Relaxed structures from a DFT study of V on Si's site at the C core of the 30° Shockley partial in SiC (F-43m)

They can include metastable forms and reference structures, such as a clean host or a free molecule. Learned potentials proposed many of the starting structures, and made any amorphous part.

The defect in the dipole's cell (C288Si287V, charge -1, net moment 2 μB), relaxed in r2SCAN:
576
Lattice="16.4965 -15.1155 0.7512 15.6266 15.1155 -0.6638 0 0 12.3218" pbc="T T T"
C 9.608 7.233 -0.28
C 13.219 4.706 -0.15
Si 20.339 5.346 -0.165
C 20.321 7.222 -0.168
Si 11.404 7.853 -0.194
Si 22.091 7.858 -0.222
C 11.424 9.749 -0.17
Si 18.615 2.829 -0.082
C 18.571 4.712 -0.125
Si 14.999 5.332 -0.126
C 14.986 7.221 -0.134
Si 16.766 7.848 -0.127
C 16.771 9.735 -0.1
Si 13.22 10.37 -0.107
Si 18.549 10.362 -0.116
C 18.568 12.246 -0.06
Si 11.624 0.276 0.026
C 13.268 12.262 -0.034
Si 15.069 12.897 -0.013
Si 20.632 -2.187 0.175
C 9.973 -0.43 0.18
C 22.52 -5.329 0.313
C 24.322 -2.758 0.331
Si 9.989 -2.266 0.252
Si 8.252 -4.818 0.382
Si 24.315 -4.68 0.383
C 8.271 -3.008 0.396
C 6.46 -5.398 0.463
Si 4.71 -2.229 0.562
Si 26.15 -2.173 0.653
C 4.713 -0.334 0.694
C 31.681 -0.322 0.849
Si 3.038 0.321 0.761
Si 29.929 0.317 0.9
C 3.23 2.213 0.918
C 26.304 -0.285 0.956
Si 5.057 2.818 0.976
Si 26.524 2.894 1.139
C 5.096 4.715 1.055
C 26.546 4.764 1.172
Si 6.903 5.32 1.179
Si 8.708 7.872 1.234
C 8.773 2.128 1.286
C 24.752 2.347 1.258
C 10.52 4.695 1.316
Si 22.994 5.387 1.29
C 22.983 7.251 1.301
C 7.334 -0.525 1.362
Si 10.552 2.793 1.362
Si 21.271 2.845 1.401
C 15.901 4.708 1.423
C 21.235 4.727 1.366
Si 12.308 5.326 1.372
Si 17.675 5.337 1.415
C 12.302 7.222 1.36
C 17.656 7.22 1.409
Si 14.09 7.848 1.403
Si 19.431 7.848 1.383
C 14.105 9.74 1.433
C 19.428 9.726 1.407
C 23.089 -0.308 1.49
Si 19.599 0.32 1.547
C 14.176 2.192 1.462
C 19.515 2.205 1.463
Si 15.945 2.822 1.467
Si 15.892 10.368 1.451
C 15.931 12.258 1.515
Si 17.719 12.894 1.506
C 12.528 -0.33 1.612
C 17.846 -0.318 1.578
Si 8.986 0.234 1.566
Si 14.274 0.305 1.575
Si 24.728 0.529 1.593
C 14.401 -12.903 1.695
Si 16.185 -12.273 1.674
C 16.231 -10.382 1.732
Si 18.019 -9.755 1.742
Si 16.22 -4.719 1.736
C 16.175 -2.835 1.684
Si 12.606 -2.213 1.706
Si 17.942 -2.203 1.68
Si 12.691 -9.738 1.782
C 12.692 -7.86 1.8
C 18.032 -7.864 1.763
Si 14.466 -7.232 1.766
Si 19.82 -7.238 1.796
C 14.448 -5.35 1.753
C 19.812 -5.345 1.777
Si 10.892 -4.745 1.827
Si 21.598 -4.71 1.824
C 10.864 -2.88 1.798
C 21.557 -2.821 1.76
Si 23.334 -2.157 1.783
C 23.414 -7.881 1.912
Si 9.137 -7.251 1.904
C 9.127 -5.391 1.921
Si 7.356 -2.319 1.884
C 25.22 -5.329 1.96
Si 5.574 -4.768 2.019
Si 27.026 -4.727 2.11
C 5.582 -2.902 2.055
C 27.066 -2.833 2.188
Si 5.78 0.262 2.155
Si 28.884 -2.217 2.265
C 2.177 -0.326 2.292
Si 0.437 0.315 2.336
C 29.03 -0.322 2.419
Si 27.297 0.324 2.506
C 5.978 2.151 2.509
C 27.378 2.224 2.648
Si 25.662 5.384 2.736
Si 7.812 2.732 2.758
Si 23.891 2.948 2.827
C 7.81 4.661 2.752
C 23.877 4.798 2.819
Si 9.604 5.314 2.828
C 9.607 7.227 2.8
C 22.164 2.225 2.941
C 13.217 4.704 2.931
Si 20.342 5.349 2.914
C 14.986 7.221 2.947
C 20.323 7.228 2.912
Si 11.402 7.851 2.887
Si 22.095 7.866 2.858
C 11.42 9.75 2.911
Si 22.224 0.333 3.04
C 11.477 2.178 2.951
C 16.856 2.197 3.019
Si 13.258 2.813 2.98
Si 18.617 2.831 2.997
C 18.574 4.714 2.955
Si 14.999 5.332 2.955
Si 16.768 7.85 2.954
C 16.776 9.738 2.98
Si 13.216 10.37 2.975
Si 18.558 10.366 2.964
C 13.259 12.262 3.05
C 18.596 12.256 3.018
C 15.196 -0.322 3.121
C 20.487 -0.309 3.115
Si 11.579 0.292 3.121
Si 16.945 0.311 3.104
Si 15.057 12.896 3.07
C 17.055 -12.904 3.205
Si 18.853 -12.274 3.216
C 13.516 -2.845 3.245
C 18.856 -2.832 3.245
Si 15.272 -2.207 3.213
C 9.792 -0.352 3.223
Si 13.529 -12.267 3.255
C 13.568 -10.378 3.306
C 18.903 -10.382 3.284
Si 20.702 -9.763 3.335
Si 15.347 -9.75 3.282
C 15.356 -7.863 3.302
Si 17.136 -7.234 3.3
C 11.791 -5.369 3.349
C 17.122 -5.347 3.285
Si 13.554 -4.725 3.295
Si 18.902 -4.719 3.3
Si 9.948 -2.226 3.322
Si 20.629 -2.193 3.26
C 10.034 -7.871 3.417
C 20.72 -7.863 3.351
Si 11.805 -7.24 3.356
Si 22.516 -7.237 3.424
C 22.521 -5.326 3.393
C 24.331 -2.748 3.408
C 6.456 -5.379 3.544
Si 8.223 -4.743 3.467
Si 24.318 -4.677 3.462
C 8.186 -2.838 3.479
Si 4.764 -2.245 3.639
Si 26.18 -2.185 3.731
C 4.924 -0.351 3.743
Si 3.137 0.303 3.821
C 31.651 -0.323 3.939
C 26.42 -0.318 4.049
Si 29.905 0.317 3.992
Si 24.774 0.527 3.958
C 3.254 2.2 3.991
Si 5.071 2.809 4.048
C 5.101 4.711 4.127
Si 26.538 2.901 4.225
C 24.781 2.341 4.344
C 26.552 4.768 4.255
Si 6.906 5.317 4.253
Si 8.707 7.872 4.313
C 8.746 2.125 4.396
C 10.515 4.691 4.4
C 21.234 4.729 4.447
Si 22.993 5.391 4.377
C 12.302 7.221 4.44
C 22.984 7.255 4.381
C 14.183 2.193 4.54
C 19.513 2.206 4.543
Si 10.548 2.79 4.456
Si 15.951 2.823 4.546
Si 21.268 2.848 4.484
C 15.904 4.71 4.503
Si 12.308 5.326 4.455
Si 17.677 5.338 4.495
C 17.658 7.222 4.489
Si 14.091 7.848 4.483
Si 19.432 7.849 4.464
C 14.106 9.739 4.512
C 19.429 9.727 4.49
Si 15.894 10.368 4.53
C 23.197 -0.272 4.595
Si 14.285 0.306 4.635
Si 19.59 0.321 4.637
C 15.935 12.258 4.59
Si 17.723 12.896 4.578
C 12.539 -0.331 4.656
C 17.842 -0.318 4.662
C 14.392 -12.903 4.777
Si 16.178 -12.271 4.756
C 16.228 -10.38 4.814
Si 18.015 -9.751 4.823
C 18.032 -7.86 4.844
Si 14.467 -7.232 4.849
C 14.45 -5.35 4.836
Si 16.221 -4.72 4.818
C 10.863 -2.865 4.842
C 16.176 -2.835 4.767
C 21.573 -2.806 4.839
Si 12.613 -2.215 4.771
Si 17.941 -2.202 4.762
Si 8.931 0.256 4.809
Si 12.695 -9.737 4.865
C 12.695 -7.86 4.884
Si 19.82 -7.233 4.877
C 19.815 -5.339 4.857
Si 10.893 -4.741 4.89
Si 21.603 -4.701 4.904
Si 23.363 -2.139 4.87
C 23.414 -7.884 4.988
Si 9.138 -7.251 4.966
C 9.13 -5.389 4.968
C 25.218 -5.329 5.04
Si 5.575 -4.768 5.11
Si 7.341 -2.299 5.118
Si 27.024 -4.728 5.195
C 5.577 -2.903 5.163
C 27.061 -2.834 5.282
C 2.196 -0.323 5.336
Si 28.877 -2.211 5.354
Si 0.448 0.315 5.392
Si 5.718 0.29 5.381
C 29.005 -0.316 5.524
Si 27.25 0.336 5.607
C 5.953 2.18 5.602
C 7.339 -0.489 5.68
C 27.378 2.229 5.735
C 7.804 4.678 5.832
Si 25.657 5.388 5.817
Si 7.8 2.76 5.856
Si 23.896 2.907 5.896
C 23.881 4.778 5.894
Si 9.603 5.322 5.911
C 9.607 7.232 5.88
Si 22.094 7.862 5.939
C 11.501 2.186 6.029
C 22.161 2.227 6.016
C 13.224 4.711 6.011
C 18.574 4.715 6.036
Si 15.003 5.336 6.035
Si 20.341 5.348 5.996
C 14.988 7.224 6.027
C 20.323 7.226 5.992
Si 11.404 7.853 5.968
Si 16.768 7.851 6.034
C 11.424 9.749 5.991
Si 18.552 10.363 6.045
Si 22.258 0.345 6.103
C 16.856 2.198 6.1
Si 13.272 2.823 6.06
Si 18.618 2.831 6.078
C 16.773 9.737 6.061
Si 13.22 10.37 6.054
C 18.572 12.248 6.099
C 13.269 12.262 6.127
Si 15.069 12.898 6.149
C 9.978 -0.361 6.247
C 15.186 -0.32 6.2
C 20.504 -0.302 6.18
Si 11.672 0.297 6.188
Si 16.94 0.311 6.185
C 17.059 -12.904 6.279
Si 13.528 -12.267 6.34
Si 18.858 -12.275 6.29
C 13.508 -2.839 6.323
C 18.859 -2.829 6.324
Si 15.268 -2.205 6.292
Si 20.633 -2.186 6.336
C 13.569 -10.379 6.389
C 18.905 -10.383 6.357
Si 20.703 -9.765 6.41
Si 15.347 -9.75 6.365
C 15.357 -7.863 6.384
C 20.721 -7.864 6.428
Si 11.801 -7.234 6.435
Si 17.137 -7.234 6.382
C 11.783 -5.358 6.426
C 17.124 -5.346 6.366
Si 13.55 -4.721 6.375
Si 18.904 -4.716 6.381
Si 9.996 -2.249 6.394
C 10.025 -7.855 6.498
Si 22.515 -7.235 6.5
C 22.519 -5.327 6.471
Si 8.257 -4.811 6.54
Si 24.315 -4.679 6.543
C 8.278 -2.991 6.539
C 24.322 -2.757 6.492
C 6.466 -5.391 6.623
Si 4.712 -2.231 6.723
Si 26.15 -2.173 6.814
C 4.739 -0.335 6.838
Si 3.052 0.32 6.916
C 31.683 -0.322 7.013
C 26.304 -0.285 7.118
Si 29.929 0.317 7.063
C 3.233 2.213 7.076
Si 5.057 2.824 7.133
C 5.096 4.721 7.211
Si 26.524 2.895 7.301
C 26.546 4.765 7.334
Si 6.901 5.336 7.331
C 7.376 -0.493 7.421
C 8.783 2.157 7.449
C 24.752 2.348 7.42
Si 8.708 7.878 7.393
Si 10.565 2.811 7.53
C 10.526 4.707 7.477
C 21.237 4.73 7.527
Si 12.314 5.334 7.535
Si 22.996 5.39 7.451
C 12.306 7.228 7.521
C 22.985 7.257 7.462
Si 19.435 7.853 7.544
C 14.186 2.198 7.623
C 19.517 2.206 7.624
Si 15.952 2.826 7.628
Si 21.272 2.847 7.562
C 15.906 4.712 7.584
Si 17.679 5.341 7.576
C 17.66 7.225 7.569
Si 14.094 7.852 7.565
C 14.108 9.743 7.594
C 19.434 9.733 7.567
Si 15.895 10.37 7.612
C 17.847 -0.317 7.74
C 23.088 -0.307 7.651
Si 9.021 0.271 7.711
Si 14.29 0.31 7.729
Si 19.6 0.321 7.709
C 15.936 12.26 7.676
Si 17.725 12.896 7.668
Si 16.185 -12.273 7.836
C 16.176 -2.834 7.846
Si 17.943 -2.202 7.841
C 12.551 -0.323 7.756
Si 24.728 0.53 7.754
C 14.401 -12.903 7.857
C 16.231 -10.382 7.894
Si 18.019 -9.755 7.903
Si 12.692 -9.737 7.944
C 18.032 -7.863 7.925
Si 14.466 -7.231 7.928
C 14.449 -5.349 7.914
C 19.812 -5.344 7.938
Si 16.221 -4.718 7.898
C 10.867 -2.864 7.939
C 21.557 -2.82 7.921
Si 12.614 -2.208 7.862
Si 23.334 -2.157 7.944
C 12.693 -7.859 7.962
Si 19.82 -7.237 7.957
Si 10.894 -4.734 7.98
Si 21.598 -4.709 7.985
Si 7.369 -2.289 8.021
C 23.412 -7.871 8.065
Si 9.137 -7.242 8.066
C 9.127 -5.376 8.082
C 25.22 -5.325 8.12
Si 5.582 -4.758 8.179
C 5.596 -2.888 8.21
Si 27.027 -4.725 8.27
C 27.067 -2.832 8.349
Si 5.812 0.282 8.291
Si 28.885 -2.216 8.426
C 2.194 -0.325 8.451
Si 0.447 0.315 8.496
C 29.03 -0.322 8.58
Si 27.297 0.324 8.667
C 5.984 2.167 8.658
C 27.379 2.225 8.81
Si 7.813 2.785 8.907
C 7.803 4.701 8.892
Si 25.662 5.387 8.897
Si 23.891 2.949 8.988
C 23.877 4.8 8.979
Si 9.605 5.329 8.988
C 9.609 7.238 8.96
Si 11.405 7.857 9.048
Si 22.098 7.873 9.019
C 11.492 2.192 9.106
C 22.164 2.226 9.102
Si 13.264 2.821 9.14
C 13.224 4.711 9.092
C 18.575 4.716 9.116
Si 15.003 5.337 9.116
Si 20.343 5.352 9.076
C 14.99 7.226 9.107
C 20.326 7.232 9.073
Si 16.771 7.853 9.115
C 16.78 9.742 9.141
C 11.422 9.755 9.072
Si 13.218 10.373 9.136
Si 18.563 10.37 9.126
Si 22.223 0.334 9.201
C 16.857 2.198 9.181
Si 18.618 2.832 9.159
C 13.261 12.265 9.21
C 18.605 12.261 9.178
Si 15.06 12.898 9.23
C 9.87 -0.352 9.262
C 15.193 -0.32 9.283
C 20.487 -0.308 9.277
Si 11.599 0.3 9.266
Si 16.944 0.312 9.267
C 17.059 -12.904 9.365
Si 13.53 -12.266 9.416
Si 18.857 -12.276 9.376
C 18.906 -10.383 9.444
Si 15.348 -9.749 9.444
C 17.122 -5.347 9.447
C 13.514 -2.841 9.405
C 18.855 -2.831 9.407
Si 15.271 -2.205 9.374
Si 20.629 -2.192 9.422
C 13.568 -10.377 9.467
Si 20.704 -9.761 9.495
C 15.356 -7.862 9.464
C 20.722 -7.862 9.511
Si 11.804 -7.235 9.515
Si 17.137 -7.234 9.462
C 11.789 -5.361 9.506
Si 13.553 -4.721 9.455
Si 18.902 -4.718 9.462
Si 9.958 -2.195 9.471
C 10.033 -7.866 9.577
Si 22.517 -7.234 9.583
C 22.522 -5.324 9.553
Si 8.222 -4.718 9.63
Si 24.318 -4.675 9.623
C 8.186 -2.794 9.638
C 24.332 -2.747 9.569
C 6.46 -5.37 9.704
Si 4.779 -2.241 9.801
Si 26.18 -2.184 9.891
C 4.964 -0.347 9.898
Si 3.159 0.303 9.982
C 31.655 -0.322 10.097
Si 24.774 0.528 10.119
C 26.42 -0.317 10.21
Si 29.908 0.318 10.152
C 3.26 2.2 10.151
Si 5.075 2.809 10.208
C 5.104 4.712 10.286
Si 26.538 2.902 10.385
C 26.552 4.77 10.415
Si 6.907 5.325 10.411
C 8.729 2.253 10.489
C 24.781 2.342 10.505
Si 22.993 5.393 10.538
C 22.983 7.257 10.542
Si 8.709 7.876 10.474
Si 10.536 2.8 10.603
Si 21.267 2.848 10.645
C 10.526 4.709 10.557
C 21.234 4.73 10.608
Si 12.31 5.333 10.614
C 12.306 7.228 10.601
Si 19.432 7.849 10.625
Si 14.093 7.851 10.644
C 14.18 2.193 10.702
C 19.512 2.206 10.705
Si 15.948 2.823 10.708
C 15.903 4.709 10.664
Si 17.676 5.338 10.657
C 17.657 7.221 10.65
C 14.108 9.742 10.672
C 19.428 9.726 10.651
Si 15.895 10.37 10.69
C 15.937 12.26 10.75
Si 17.727 12.897 10.739
C 12.529 -0.331 10.819
C 17.838 -0.318 10.825
C 23.197 -0.272 10.756
Si 14.275 0.306 10.801
Si 19.588 0.321 10.799
C 14.394 -12.902 10.938
Si 16.181 -12.271 10.917
C 16.173 -2.834 10.929
Si 12.604 -2.212 10.933
Si 17.939 -2.202 10.924
V 8.857 0.282 10.914
C 16.23 -10.38 10.974
Si 18.018 -9.751 10.984
Si 12.695 -9.734 11.025
C 12.694 -7.857 11.044
C 18.033 -7.86 11.005
Si 14.466 -7.23 11.009
Si 19.822 -7.234 11.039
C 14.448 -5.348 10.997
C 19.816 -5.34 11.019
Si 10.89 -4.733 11.048
Si 16.219 -4.719 10.98
C 10.856 -2.862 11
C 21.574 -2.807 11.001
Si 23.363 -2.139 11.031
C 23.415 -7.877 11.15
Si 9.136 -7.246 11.125
C 9.126 -5.382 11.127
Si 21.604 -4.702 11.066
C 25.219 -5.326 11.201
Si 5.575 -4.767 11.272
C 5.576 -2.908 11.324
Si 7.337 -2.271 11.315
Si 27.025 -4.726 11.356
C 27.062 -2.833 11.443
Si 28.878 -2.21 11.514
C 2.201 -0.323 11.493
Si 0.451 0.315 11.55
Si 5.73 0.286 11.572
C 29.006 -0.316 11.683
Si 27.251 0.336 11.767
C 5.946 2.183 11.764
C 27.378 2.229 11.895
C 7.282 -0.528 12.016
Si 7.794 2.76 11.993
C 7.802 4.685 11.997
Si 25.657 5.388 11.976
Si 23.896 2.907 12.057
C 23.881 4.778 12.054
Si 9.604 5.321 12.068
C 11.482 2.175 12.185
C 22.161 2.226 12.177
Si 13.257 2.814 12.218
C 20.504 -0.303 12.341
Si 16.933 0.31 12.348
Si 22.258 0.344 12.264
C 16.852 2.196 12.262
C 17.061 -12.904 12.439
C 15.176 -0.321 12.366
Si 13.528 -12.267 12.5
Si 18.861 -12.276 12.45
C 13.568 -10.378 12.549
C 18.907 -10.384 12.518
Si 15.348 -9.75 12.525
C 15.357 -7.862 12.544
Si 17.137 -7.234 12.542
C 17.123 -5.347 12.527
Si 13.546 -4.72 12.536
Si 18.903 -4.717 12.541
C 13.501 -2.839 12.486
C 18.858 -2.83 12.485
Si 15.262 -2.205 12.455
Si 20.706 -9.768 12.572
C 20.722 -7.867 12.591
Si 11.799 -7.232 12.595
C 11.779 -5.356 12.587
C 10.024 -7.856 12.657
Si 22.517 -7.239 12.665
